Simulation summary

compound & case & theory & remark & result \\
\hline
amorphous InGaZnO$_{4}$ generated with a cooling rate of 270 K/ps & O atom (bonded to 1 In, 1 Ga and 1 Zn; 2.71 Å from the defect) at interstitial H (charge -1; as H on metal; nearest metals Zn at 1.7 Å, In at 1.8 Å, Zn at 2.9 Å, Ga at 3.2 Å and In at 3.4 Å) & HSE06 on r2SCAN geometries & such values missed their lab check; a learned potential made the glass; usually not the lowest form at this charge; includes a lasting rearrangement of the glass & ¹⁷O C_Q 4.32 MHz \\
amorphous oxide with a metal composition of In:Ga:Zn = 2:1:3 & O atom (bonded to 3 In and 1 Zn; 3.72 Å from the defect) at interstitial H (charge +1; as a hydroxyl; nearest metals Ga at 2.4 Å, In at 2.6 Å, In at 2.7 Å, In at 2.8 Å and In at 3.1 Å) & r2SCAN & such values missed their lab check; a learned potential made the glass & ¹⁷O C_Q 2.08 MHz; asymmetry η$_{Q}$ of the quadrupole coupling tensor 0.33 \\
amorphous In-Ga-Zn oxide (In:Ga:Zn = 3:1:2) & O atom (of a hydroxyl; neighbours In at 2.17 Å (which has 6 O), In at 2.19 Å (5 O); H at 0.981 Å; 0.98 Å from the defect) at interstitial H (charge -1; as a hydroxyl; nearest metals In at 2.6 Å, In at 2.7 Å, In at 3.0 Å, In at 3.0 Å and In at 3.1 Å) & r2SCAN & such values missed their lab check; a learned potential made the glass; the structure isn't a minimum in HSE06; it may ionize in a larger cell; metals trap two of the electrons, and in HSE06 such forms are almost never as stable as charge +1; includes a lasting rearrangement of the glass & ¹⁷O C_Q -5.70 MHz; asymmetry η$_{Q}$ of the quadrupole coupling tensor 0.57 \\
amorphous oxide with a metal composition of In:Ga:Zn = 3:2:1 & O atom (bonded to 2 In and 1 Zn at 2.06 to 2.08 Å), pristine structure from quench run 1 & r2SCAN with semicore states & such values missed their lab check; a learned potential made the glass & ¹⁷O C_Q 4.57 MHz \\
amorphous ternary oxide containing indium and zinc in a mole ratio of 1 to 3 & O atom (bonded to 1 In and 3 Zn; to 1 In and 4 Zn without the defect; 3.40 Å from the defect) at an O vacancy holding one H (charge -1; as H on metal; the missing O was bonded to 4 Zn; nearest metals Zn at 1.3 Å, Zn at 1.7 Å, Zn at 1.7 Å, Zn at 2.8 Å and In at 3.3 Å) & r2SCAN & such values missed their lab check; a learned potential made the glass; it may ionize in a larger cell; metals trap two of the electrons, and in HSE06 such forms are almost never as stable as charge +1; includes a lasting rearrangement of the glass & ¹⁷O C_Q 5.22 MHz; asymmetry η$_{Q}$ of the quadrupole coupling tensor 0.34 \\
amorphous oxide with a metal composition of In:Ga:Zn = 4:2:3 & O atom (bonded to 3 In; 3.73 Å from the defect) at interstitial H (charge +1; as a hydroxyl; nearest metals Ga at 2.4 Å, Zn at 2.5 Å, In at 2.5 Å, Zn at 2.7 Å and In at 2.7 Å) & r2SCAN & such values missed their lab check; a learned potential made the glass & ¹⁷O C_Q 5.79 MHz; asymmetry η$_{Q}$ of the quadrupole coupling tensor 0.28 \\
amorphous oxide with a metal composition of In:Ga:Zn = 2:1:2 & O atom (bonded to 3 In and 1 Zn; 2.89 Å from the defect) at an O vacancy holding two H (charge 0; as two H on metals; the missing O was bonded to 2 In and 2 Zn; nearest metals In at 2.2 Å, In at 2.2 Å, Zn at 2.6 Å, Zn at 3.1 Å and In at 3.7 Å) & r2SCAN & such values missed their lab check; a learned potential made the glass & ¹⁷O C_Q -3.37 MHz; asymmetry η$_{Q}$ of the quadrupole coupling tensor 0.74 \\
a-In$_{2}$O$_{3}$ & O atom (bonded to 4 In at 2.09 to 2.23 Å), pristine structure from quench run 3 & LAK on r2SCAN geometries & such values missed their lab check; a learned potential made the glass & ¹⁷O C_Q -1.59 MHz \\
a-Ga$_{2}$O$_{3}$ & O atom (bonded to 3 Ga; 3.30 Å from the defect) at interstitial H (charge +1; as a hydroxyl; nearest metals Ga at 2.5 Å, Ga at 2.7 Å, Ga at 2.8 Å, Ga at 2.8 Å and Ga at 2.8 Å) & HSE06 on r2SCAN geometries & such values missed their lab check; a learned potential made the glass & ¹⁷O C_Q 4.21 MHz \\
amorphous oxide with a metal composition of In:Ga:Zn = 1:1:4 & O atom (bonded to 3 In and 1 Zn; 2.80 Å from the defect) at interstitial H (charge +1; as a hydroxyl; nearest metals Ga at 2.5 Å, Zn at 2.5 Å, Zn at 2.6 Å, Zn at 2.7 Å and In at 2.8 Å) & HSE06 on r2SCAN geometries & such values missed their lab check; a learned potential made the glass & ¹⁷O C_Q -2.37 MHz \\
amorphous ternary oxide containing indium and zinc in a mole ratio of 1 to 1 & O atom (bonded to 3 In and 1 Zn at 1.93 to 2.50 Å), pristine structure from quench run 2 & r2SCAN & such values missed their lab check; a learned potential made the glass & ¹⁷O C_Q 2.75 MHz; asymmetry η$_{Q}$ of the quadrupole coupling tensor 0.49 \\
amorphous In-Zn oxide (In:Zn = 5:1) & O atom (bonded to 4 In at 2.10 to 2.46 Å), defect-free, quenched sample 2 & LAK on r2SCAN geometries & such values missed their lab check; a learned potential made the glass & ¹⁷O C_Q -1.73 MHz \\
amorphous In-Ga-Zn oxide (In:Ga:Zn = 1:3:2) & O atom (bonded to 1 Ga and 2 Zn at 1.78 to 1.96 Å), defect-free, quenched sample 3 & r2SCAN & such values missed their lab check; a learned potential made the glass & ¹⁷O C_Q 5.58 MHz; asymmetry η$_{Q}$ of the quadrupole coupling tensor 0.53 \\
amorphous oxide with a metal composition of In:Ga:Zn = 10:1:1 & O atom (bonded to 3 In and 1 Zn at 2.04 to 2.41 Å), pristine structure from quench run 3 & r2SCAN with semicore states & such values missed their lab check; a learned potential made the glass & ¹⁷O C_Q -1.35 MHz \\
amorphous ternary oxide containing indium and gallium in a mole ratio of 1 to 2 & O atom (bonded to 1 In and 3 Ga at 1.93 to 2.33 Å), pristine structure from quench run 2 & HSE06 on r2SCAN geometries & such values missed their lab check; a learned potential made the glass & ¹⁷O C_Q 2.64 MHz \\
amorphous oxide with a metal composition of In:Ga:Zn = 2:2:1 & O atom (bonded to 2 Ga and 1 Zn; 3.13 Å from the defect) at interstitial H (charge +1; as a hydroxyl; nearest metals Ga at 2.4 Å, In at 2.5 Å, Zn at 2.8 Å, Ga at 2.9 Å and In at 3.4 Å) & r2SCAN & such values missed their lab check; a learned potential made the glass & ¹⁷O C_Q 5.40 MHz; asymmetry η$_{Q}$ of the quadrupole coupling tensor 0.43 \\
amorphous oxide with a metal composition of In:Ga:Zn = 5:1:3 & O atom (bonded to 2 In and 2 Zn; to 3 In and 2 Zn without the defect; 2.65 Å from the defect) at an O vacancy (charge 0; the missing O was bonded to 3 In; nearest metals In at 2.0 Å, Zn at 2.2 Å, In at 2.4 Å, In at 2.5 Å and In at 2.9 Å) & HSE06 on r2SCAN geometries & such values missed their lab check; a learned potential made the glass; the structure isn't a minimum in HSE06; it may ionize in a larger cell; the sign means little, as η is near 1 & ¹⁷O C_Q 1.58 MHz \\
amorphous In-Ga-Zn oxide (In:Ga:Zn = 1:3:6) & O atom (bonded to 1 In, 2 Ga and 1 Zn; 2.46 Å from the defect) at an O vacancy holding one H (charge +1; as H on metal; the missing O was bonded to 2 In, 1 Ga and 1 Zn; nearest metals In at 1.8 Å, Zn at 2.2 Å, Ga at 2.2 Å, In at 2.5 Å and Zn at 3.4 Å) & HSE06 on r2SCAN geometries & such values missed their lab check; a learned potential made the glass; includes a lasting rearrangement of the glass; the sign means little, as η is near 1 & ¹⁷O C_Q 2.94 MHz \\
amorphous oxide with a metal composition of In:Ga:Zn = 1:1:2 & O atom (bonded to 2 Ga and 1 Zn; 2.77 Å from the defect) at interstitial H (charge -1; as H on metal; nearest metals Zn at 1.7 Å, In at 1.9 Å, Zn at 2.7 Å, Ga at 2.9 Å and Zn at 3.4 Å) & r2SCAN & such values missed their lab check; a learned potential made the glass; usually not the lowest form at this charge; includes a lasting rearrangement of the glass & ¹⁷O C_Q 5.78 MHz; asymmetry η$_{Q}$ of the quadrupole coupling tensor 0.51 \\